DFT results

r2SCAN+rVV10 predicts that the reaction C6H9* + H2O → BuCCH + OH* at a full inhibitor layer of 1-hexyne (bound by BuCCH + OH* → C6H9* + H2O; 5.0 per nm²) on amorphous HfO2 with 6.7 OH per nm² (1.19 nm² cell) (remark: this method missed its lab check on layers' densities and losses; one patch of a glass that a learned potential made; other bonds change too; the reference surface relaxed to a lower form) has an activation barrier (from the adsorbed state) of 0.70 eV, a transition-state energy (relative to the separated reactants) of -0.22 eV, a reaction energy (from the separated reactants to the adsorbed products) of -1.10 eV, a reaction energy (from the separated reactants to the separated products) of -0.73 eV and a desorption energy of the gaseous product of 0.37 eV.
r2SCAN+rVV10 gives the reaction Co(C5H5)* + H2 → CoH(C5H5)* + H* (with that H on an atom that held the fragment) on Cu2O(100) with 5.6 bridging OH per nm² (a model of copper's native oxide), carrying the product of O-H* + CoCp2 → O-Co(C5H5)* + CpH (A = 1.43 nm² per cell) (remark: not checked against measurements; a bond of the adsorbed molecule is much longer than in the gas; a spin crossing wasn't calculated; the precursor's own reaction is doubtful) an activation barrier (from the adsorbed state) of 0.76 eV.
optB88-vdW//r2SCAN+rVV10 gives the reaction C2H3O2* → CH3* + CO2 at a full inhibitor layer of acetic acid (bound by AcOH + OH* → C2H3O2* + H2O; 3.8 per nm²) on model ruthenium native oxide, disordered RuO2 on Ru(0001), OH density 3.8 per nm² (A = 1.57 nm² per cell) (remark: r2SCAN+rVV10 missed its lab check on layers' densities and losses; a higher saddle may lie on the way; a structure isn't fully relaxed; its electronic state is in doubt; one patch of a glass that a learned potential made) an activation barrier of 1.91 eV.
optB88-vdW//r2SCAN+rVV10 gives the reaction Ru(EtCp)(NC4H4) → C11H12NRu* + H* (by C-H scission, on the surface's metal atoms; Ru(EtCp)(NC4H4) = (ethylcyclopentadienyl)(pyrrolyl)ruthenium) on clean TiN(100) (A = 1.16 nm² per cell) (remark: r2SCAN+rVV10 missed its lab check on barriers; a lower, reacted state exists; a structure isn't fully relaxed) an activation barrier (from the adsorbed state) of 1.08 eV.
ωB97M-V//r2SCAN+rVV10 gives the reaction O-H* + HfCl4 → O-HfCl3* + HCl at a full inhibitor layer of ethanol (bound by EtOH + OH* → C2H5O* + H2O; 3.4 per nm²) on Mo native oxide, modeled as a-MoO3 with 4.1 OH/nm² (A = 1.46 nm² per cell) (remark: not checked against measurements; from a constrained structure, not a true saddle; its electronic state is in doubt; one patch of a glass that a learned potential made) an activation barrier (from the adsorbed state) of 1.04 eV.
optB88-vdW//r2SCAN+rVV10 gives the reaction Si-H* + Ru(EtCp)2 → Si-Ru(EtCp)* + EtCpH (Ru(EtCp)2 = bis(ethylcyclopentadienyl)ruthenium) on dimerized (100) face of Si0.5Ge0.5 (2×1 reconstruction, every dimer atom singly H-terminated) (A = 1.22 nm² per cell) (remark: r2SCAN+rVV10 missed its lab check on barriers; a lower path may exist; one random arrangement of the alloy) an activation barrier (from the adsorbed state) of 1.57 eV and a transition-state energy (relative to the separated reactants) of 0.72 eV.
rev-vdW-DF2//r2SCAN+rVV10 gives the reaction MoO2(acac)* + H2 → (MoO2(acac)·H2)* (with its H-H bond parted) on amorphous TiO2 with 4.1 OH per nm² after the reaction O-H* + MoO2(acac)2 → O-MoO2(acac)* + Hacac (A = 1.46 nm² per cell) (remark: not checked against measurements; one patch of a glass that a learned potential made; the precursor's own reaction is doubtful) an activation barrier (from the adsorbed state) of 1.98 eV and a transition-state energy (relative to the separated reactants) of 1.89 eV.
rev-vdW-DF2//r2SCAN+rVV10 predicts that the reaction [C2H3O2]* + WF6 → F* + [C2H3O2]WF5* at a full inhibitor layer of acetic acid (bound by AcOH → C2H3O2* + ½ H2; 7.4 per nm²), less one molecule per cell, on clean tungsten (110) surface (A = 1.48 nm² per cell) (remark: not checked against measurements; a higher saddle may lie on the way; an unconfirmed saddle; the adsorbed precursor is ionized, so this holds only at about one per cell) has an activation barrier (from the adsorbed state) of 3.05 eV.
r2SCAN+rVV10 gives the reaction O-H* + ZnEt2 → O-ZnEt* + C2H6 (ZnEt2 = diethylzinc) at a full inhibitor layer of aniline (bound by aniline + OH* → C6H6N* + H2O; 4.5 per nm²), less one molecule per cell, on a-Al2O3 with a surface OH coverage of 7.2 per nm² (A = 1.11 nm² per cell) (remark: not checked against measurements; crowded by its periodic images; one patch of a glass that a learned potential made; the slab has a lower form) an activation barrier (from the adsorbed state) of 0.84 eV.
rev-vdW-DF2//r2SCAN+rVV10 gives the reaction HfCp(NMe2)3 → C11H22HfN3* + H* (by C-H scission; HfCp(NMe2)3 = (cyclopentadienyl)tris(dimethylamido)hafnium) on bare Cu(100) (1.01 nm² cell) (remark: r2SCAN+rVV10 missed its lab check on barriers; crowded by its periodic images; the adsorbed molecule has a nearly broken bond) an activation barrier (from the adsorbed state) of 1.20 eV.
rev-vdW-DF2//r2SCAN+rVV10 gives the reaction Ru(PhEt)* + H2 → Ru(H2)* + PhEt on amorphous WO3 with 4.1 OH per nm² (a model of tungsten's native oxide), carrying the product of Ru(PhEt)(Et-chd) → Ru(PhEt)* + Et-chd (1.46 nm² cell) (remark: not checked against measurements; a lower path may exist; a spin crossing wasn't calculated; its electronic state is in doubt; one patch of a glass that a learned potential made; the precursor's own reaction is doubtful; the products lie above the transition state; the saddle covers only an earlier part of the step) an activation barrier (from the adsorbed state) of 0.47 eV and a transition-state energy (relative to the separated reactants) of 0.36 eV.
r2SCAN+rVV10 gives the reaction Ru(EtCp)(NC4H4) → Ru(NC4H4)* + EtCp* (Ru(EtCp)(NC4H4) = (ethylcyclopentadienyl)(pyrrolyl)ruthenium) on bare TaN(100), cubic phase, distorted (A = 1.54 nm² per cell) (remark: this method missed its lab check on barriers; a higher saddle may lie on the way; a structure isn't fully relaxed; crowded by its periodic images; its electronic state is in doubt; the adsorbed molecule has a nearly broken bond; the ideal slab's distortion is peculiar to this cell) an activation barrier (from the adsorbed state) of 1.39 eV.
optB88-vdW//r2SCAN+rVV10 gives the reaction Si-H* + MoOCl4 → Si-(MoOCl4·H)* on hydrogen-terminated silicon (110) surface with one H atom on each topmost Si (A = 1.25 nm² per cell) (remark: r2SCAN+rVV10 missed its lab check on barriers; an electron probably moves on adsorption; the path was followed in a higher electronic state) an activation barrier (from the adsorbed state) of 1.17 eV.
ωB97M-V//r2SCAN+rVV10 predicts that the reaction Si-H* + HfCp(NMe2)3 → Si-NMe2* + HfH(C5H5)(NMe2)2 (HfCp(NMe2)3 = (cyclopentadienyl)tris(dimethylamido)hafnium) on low-cristobalite SiO2(101) carrying 4.9 Si-H moieties per nm² (A = 1.63 nm² per cell) (remark: r2SCAN+rVV10 missed its lab check on barriers) has an activation barrier (from the adsorbed state) of 0.62 eV and a transition-state energy (relative to the separated reactants) of -0.13 eV.
optB88-vdW//r2SCAN+rVV10 gives the reaction RuCp2 → Ru(C5H5)* + C5H5* (RuCp2 = bis(cyclopentadienyl)ruthenium) on clean TiC(100) (A = 1.21 nm² per cell) (remark: r2SCAN+rVV10 missed its lab check on barriers; a lower path may exist; a structure isn't fully relaxed; the path was followed in a higher electronic state) an activation barrier (from the adsorbed state) of 2.03 eV and a transition-state energy (relative to the separated reactants) of 1.33 eV.
rev-vdW-DF2//r2SCAN+rVV10 gives the reaction Mo(C6H6)(C6H6·H)* + H2 → Mo(C6H6·H)(H2)* + C6H6 (with the co-reactant's H-H bond parted) on β-Si3N4(0001) with 6.0 OH and 6.0 NH per nm², carrying the product of O-H* + Mo(C6H6)2 → O-Mo(C6H6)(C6H6·H)* (A = 1.50 nm² per cell) (remark: not checked against measurements; a lower path may exist; a structure isn't fully relaxed; its electronic state is in doubt; the saddle may be that of another motion; the slab has a lower form) an activation barrier (from the adsorbed state) of 1.02 eV and a transition-state energy (relative to the separated reactants) of 0.93 eV.